Computed values

compound; system; functional; remark; result
breakdown of CH3C already adsorbed on nickel (111) into CH3* and adsorbed C; -; harmonic transition-state theory on optB88-vdW//rev-vdW-DF2; the same calculation in rev-vdW-DF2 missed its lab check on barriers; "log10(k_f/s⁻¹) at 200 °C -7.2; log10(k_f/s⁻¹) at 300 °C -3.7; log10(k_f/s⁻¹) at 400 °C -1.1; 300 °C reverse rate constant per site at unit coverages, log10(k/s⁻¹) 5.5"
reaction RuI* → Ru* + I* on Ru/Si-terminated CsCl-type RuSi(110); -; harmonic transition-state theory on optB88-vdW//rev-vdW-DF2; the same calculation in rev-vdW-DF2 missed its lab check on barriers; "log10(k_f/s⁻¹) at 200 °C 6.9; log10(k_f/s⁻¹) at 300 °C 7.9; log10(k_f/s⁻¹) at 400 °C 8.5; 300 °C reverse rate constant per site at unit coverages, log10(k/s⁻¹) 11.1"
reaction Mo(N(CH3)2)3(NH)* → Mo(HN(CH3)2)(N(CH3)2)2N* on Mo/N-terminated β-Mo2N(001); -; harmonic transition-state theory on r2SCAN+rVV10//rev-vdW-DF2; the same calculation in rev-vdW-DF2 missed its lab check on barriers; "log10(k_f/s⁻¹) at 200 °C -0.9; log10(k_f/s⁻¹) at 300 °C 1.5; log10(k_f/s⁻¹) at 400 °C 3.2; 300 °C reverse rate constant, log10(k/s⁻¹) 3.1"
surface reaction HCl_ads + O_ads → OH_ads + Cl_ads on Co(0001); -; harmonic transition-state theory on r2SCAN+rVV10//rev-vdW-DF2; "the same calculation in rev-vdW-DF2 missed its lab check on barriers; the path may rise further; only an estimate, as no saddle converged"; "log10 of the forward reaction rate per site in s⁻¹ at unit coverages and 200 °C 11.1; log10 of the forward reaction rate per site in s⁻¹ at unit coverages and 300 °C 11.2; log10 of the forward reaction rate per site in s⁻¹ at unit coverages and 400 °C 11.3; 300 °C reverse rate constant per site at unit coverages, log10(k/s⁻¹) -3.7"
reaction Ti(NH3)(Cp)* → Ti(Cp)* + NH3* on N/Ti-terminated TiN(100); -; harmonic transition-state theory on RPBE//rev-vdW-DF2; the saddle has no imaginary mode on a rigid slab; "log10(k_f/s⁻¹) at 200 °C 10.1; log10(k_f/s⁻¹) at 300 °C 10.6; log10(k_f/s⁻¹) at 400 °C 10.9; 300 °C reverse rate constant per site at unit coverages, log10(k/s⁻¹) 8.0"
elementary step CH2NCH* + * → CHNCH* + H* on Ir(111); -; harmonic transition-state theory on optB88-vdW//rev-vdW-DF2; the same calculation in rev-vdW-DF2 missed its lab check on barriers; "log10(k_f/s⁻¹) at 200 °C 5.5; log10(k_f/s⁻¹) at 300 °C 6.8; log10(k_f/s⁻¹) at 400 °C 7.8; 300 °C reverse rate constant per site at unit coverages, log10(k/s⁻¹) 8.0"
elementary step OH* → H* + O* on I/Ru(0001) (I precoverage 5.9 nm⁻²); supercell area of 1.02 nm²; harmonic transition-state theory on optB88-vdW//rev-vdW-DF2; the same calculation in rev-vdW-DF2 missed its lab check on clean surfaces' barriers; "log10(k_f/s⁻¹) at 200 °C -0.1; log10(k_f/s⁻¹) at 300 °C 2.1; log10(k_f/s⁻¹) at 400 °C 3.6; 300 °C reverse rate constant per site at unit coverages, log10(k/s⁻¹) 1.1"
the reaction Al(N(CH3)2)* + H* → Al* + HN(CH3)2* on Al/Rh-terminated RhAl(110); -; harmonic transition-state theory on r2SCAN+rVV10//rev-vdW-DF2; "the same calculation in rev-vdW-DF2 missed its lab check on barriers; the saddle is only one stage's, and another may be higher; DFT didn't follow the whole path"; "log10 of the forward reaction rate per site in s⁻¹ at unit coverages and 200 °C -1.6; log10 of the forward reaction rate per site in s⁻¹ at unit coverages and 300 °C 0.8; log10 of the forward reaction rate per site in s⁻¹ at unit coverages and 400 °C 2.5; 300 °C reverse rate constant per site at unit coverages, log10(k/s⁻¹) 10.8"